DFT results

Formula & Symmetry & Case & Method & Remark & Result \\
\hline
ZnNbF6 & P312, No. 149 & - & r2SCAN meta-GGA & - & volume per atom 12.8 Å³/atom \\
Ba2PbSnSe3S & Pm, No. 6 & - & HSE06 hybrid DFT & - & lowest zone-center optical phonon frequency (negative if imaginary) 25.93 cm^-1 \\
Rb2AuI & P4/mmm, No. 123 & - & DFT (PBEsol) & - & θ_D from elastic constants 124.6 K \\
Co3Ni & Pm-3m, No. 221 & - & r2SCAN meta-GGA & - & density of states within about 0.4 eV of the Fermi energy 0.832 states/eV per atom; spin polarization around the Fermi energy -69.89 %; largest local spin magnetic moment μ_spin 1.962 μ_B \\
TiPtCu2 & Cmcm & - & EAM (force field) & without LO-TO splitting & ω_max(Γ) 300 cm^-1 \\
TlScF6 & R-3, No. 148 & at 10 gigapascals & DFT-LDA & - & lowest zone-center optical phonon frequency (negative if imaginary) 19.23 cm^-1 \\
NaHgSbO4 & I-4, No. 82 & - & HSE06 hybrid DFT & doubtful: it relaxed to a cell whose proportions differ from the given one's by over 8% & conduction-band effective mass 0.42 m₀ \\
Ba4BiSb3O10 & P1, No. 1 & - & DFT (PBEsol) & - & longitudinal wave velocity of the polycrystalline aggregate 3.427 km/s; transverse acoustic velocity v_T in polycrystalline form 1.878 km/s; θ_D from elastic constants 238.9 K \\